Calculated properties

r²SCAN-D4/SMD//B3LYP-D4 with no outer waters and a literature proton hydration energy run on the aqueous equilibrium [Ta(H3SiO4)2(OH)3(H2O)] ⇌ [Ta(H3SiO4)2(OH)4]⁻ + H⁺, ligand, in any protonation state: silicate (remark: the same calculation in ωB97M-V/SMD missed its lab check; the method's mean absolute error on like measurements is 4.0 log units) finished: acid dissociation constant (pKa) at 25 °C = 2.9
r²SCAN-D4/SMD//B3LYP-D4 with no outer waters and a literature proton hydration energy run on the aqueous equilibrium [Au(SO4)(H2O)]⁻ ⇌ [Au(SO4)(OH)]²⁻ + H⁺, ligand, in any protonation state: sulfate (remark: the same calculation in ωB97M-V/SMD missed its lab check; the method's mean absolute error on like measurements is 4.0 log units) finished: acid dissociation constant (pKa) at 25 °C = 4.0
r²SCAN-D4/SMD//B3LYP-D4 with no outer waters and a literature proton hydration energy run on acid dissociation [Cr(C5H7O2)(H2O)4]²⁺ ⇌ [Cr(C5H7O2)(OH)(H2O)3]⁺ + H⁺ in water, ligand, in any protonation state: acetylacetonate (remark: the same calculation in ωB97M-V/SMD missed its lab check; the method's mean absolute error on like measurements is 4.0 log units) finished: acid dissociation constant (pKa) at 25 °C = 0.2
ωB97M-V/SMD//B3LYP-D4 with 12 explicit outer waters plus a DLPNO-CCSD(T) correction found without them run on acid dissociation [Pt(C2H8N2)(H2O)2]²⁺ ⇌ [Pt(C2H8N2)(OH)(H2O)]⁺ + H⁺ in water, ligand, in any protonation state: ethylenediamine (remark: the same calculation in ωB97M-V/SMD missed its lab check; the method's mean absolute error on like measurements is 1.9 log units) finished: acid dissociation constant (pKa) at 25 °C = 4.9
ωB97M-V/SMD//B3LYP-D4 with no outer waters and a literature proton hydration energy run on the aqueous equilibrium [Ba(C6H6O7)(H2O)8] ⇌ [Ba(C6H5O7)(H2O)5]⁻ + 3 H2O + H⁺, ligand, in any protonation state: citrate (remark: this method missed its lab check; the method's mean absolute error on like measurements is 4.1 log units) finished: acid dissociation constant (pKa) at 25 °C = 0.7, ΔrG⦵(25 °C) = 4.0 kJ/mol
r²SCAN-D4/SMD//B3LYP-D4 with no outer waters and a literature proton hydration energy run on acid dissociation [Pd(C2H4NO2)(H2O)2]⁺ ⇌ [Pd(C2H4NO2)(OH)(H2O)] + H⁺ in water, ligand, in any protonation state: glycinate (remark: the same calculation in ωB97M-V/SMD missed its lab check; the method's mean absolute error on like measurements is 4.0 log units; a structure keeps a stray imaginary mode) finished: acid dissociation constant (pKa) at 25 °C = 4.2
PBE0-D3(BJ)/SMD//B3LYP-D4 with no outer waters and a literature proton hydration energy run on the aqueous equilibrium [TeO(C2H4NO2)(OH)4]⁻ ⇌ [TeO2(C2H4NO2)(OH)3]²⁻ + H⁺, ligand, in any protonation state: glycinate (remark: the same calculation in ωB97M-V/SMD missed its lab check; the method's mean absolute error on like measurements is 4.1 log units) finished: acid dissociation constant (pKa) at 25 °C = 14.4
LC-ωPBE-D3(BJ)/SMD//B3LYP-D4 with no outer waters and a literature proton hydration energy run on acid–base equilibrium C4H5O5⁻ ⇌ H⁺ + C4H4O5²⁻ in aqueous medium, ligand, in any protonation state: L-malate (remark: the same calculation in ωB97M-V/SMD missed its lab check; the method's mean absolute error on like measurements is 3.8 log units) finished: acid dissociation constant (pKa) at 25 °C = 9.1
LC-ωPBE-D3(BJ)/SMD//B3LYP-D4 with no outer waters and a literature proton hydration energy run on the aqueous equilibrium [WO2(C2HO4)(C2H2O4)(OH)(H2O)] ⇌ [WO2(C2HO4)(C2O4)(H2O)]⁻ + H2O + H⁺, ligand, in any protonation state: oxalate (remark: the same calculation in ωB97M-V/SMD missed its lab check; the method's mean absolute error on like measurements is 4.1 log units) finished: acid dissociation constant (pKa) at 25 °C = -9.0
PBE0-D3(BJ)/SMD//B3LYP-D4 with no outer waters and a literature proton hydration energy run on [Sn(C2H9N2)(OH)(H2O)3]²⁺ = [Sn(C2H8N2)(OH)]⁺ + 3 H2O + H⁺ (aqueous), ligand, in any protonation state: ethylenediamine (remark: the same calculation in ωB97M-V/SMD missed its lab check; the method's mean absolute error on like measurements is 4.1 log units) finished: acid dissociation constant (pKa) at 25 °C = -2.0
ωB97M-V/SMD//B3LYP-D4 with 12 explicit outer waters run on acid dissociation equilibrium [Au(C6H5N3)(H2O)3]³⁺ ⇌ [Au(C6H5N3)(OH)(H2O)2]²⁺ + H⁺ in water, ligand, in any protonation state: benzotriazole (remark: this method missed its lab check; the method's mean absolute error on like measurements is 1.6 log units) finished: acid dissociation constant (pKa) at 25 °C = -4.7, ΔrG⦵(25 °C) = -27.0 kJ/mol
LC-ωPBE-D3(BJ)/SMD//B3LYP-D4 with no outer waters and a literature proton hydration energy run on reaction [Sc(SO4)(H2O)5]⁺ + H2O = [Sc(SO4)(OH)(H2O)5] + H⁺ in water, ligand, in any protonation state: sulfate (remark: the same calculation in ωB97M-V/SMD missed its lab check; the method's mean absolute error on like measurements is 4.1 log units) finished: acid dissociation constant (pKa) at 25 °C = 8.6
ωB97M-V/SMD//B3LYP-D4 with no outer waters and a literature proton hydration energy run on the aqueous equilibrium [Cr(C2H4NO2)(H2O)4]²⁺ ⇌ [Cr(C2H4NO2)(OH)(H2O)3]⁺ + H⁺, ligand, in any protonation state: glycinate (remark: this method missed its lab check; the method's mean absolute error on like measurements is 4.1 log units) finished: acid dissociation constant (pKa) at 25 °C = -0.7, ΔrG⦵(25 °C) = -3.9 kJ/mol
LC-ωPBE-D3(BJ)/SMD//B3LYP-D4 with no outer waters and a literature proton hydration energy run on protolytic equilibrium [WOCl(OH)2(H2O)2] ⇌ [WOCl(OH)3(H2O)]⁻ + H⁺ in aqueous medium (remark: the same calculation in ωB97M-V/SMD missed its lab check; the method's mean absolute error on like measurements is 4.1 log units) finished: acid dissociation constant (pKa) at 25 °C = 3.5
r²SCAN-D4/SMD//B3LYP-D4 with 12 explicit outer waters run on dissociation of [AsO2(H3SiO4)(OH)]⁻ into [AsO3(H3SiO4)]²⁻ and H⁺ in water, ligand, in any protonation state: silicate (remark: the same calculation in ωB97M-V/SMD missed its lab check; the method's mean absolute error on like measurements is 2.6 log units) finished: acid dissociation constant (pKa) at 25 °C = 4.5
PBE0-D3(BJ)/SMD//B3LYP-D4 with 12 explicit outer waters run on dissociation of [Te(HPO4)(OH)5]⁻ into [Te(PO4)(OH)5]²⁻ and H⁺ in water, ligand, in any protonation state: phosphate (remark: the same calculation in ωB97M-V/SMD missed its lab check; the method's mean absolute error on like measurements is 2.2 log units) finished: acid dissociation constant (pKa) at 25 °C = 1.7